DFT results

Q: What does r2SCAN+rVV10 give for the reaction O-H* + Ru(C6H6)(chd) → O-Ru(C6H6)(chd·H)* (Ru(C6H6)(chd) = (benzene)(1,3-cyclohexadiene)ruthenium) at a full inhibitor layer of (dimethylamino)trimethylsilane (bound by SiMe3(NMe2) + H* → SiC3H9* + C2H7N; 2.8 per nm²), less one molecule per cell, on amorphous SiO$_{2}$ with 4.1 OH per 100 Å² of surface (1.45 nm² surface unit cell) (remark: an unconfirmed saddle; one patch of a glass that a learned potential made; the slab has a lower form)?
A: The QTAIM charge of the reacting O atom at the transition state is -1.57 e, the QTAIM charge of the reacting H atom at the transition state is 0.02 e, the QTAIM charge of the reacting Ru atom at the transition state is 0.85 e and the QTAIM charge of the reacting C atom at the transition state is 0.01 e.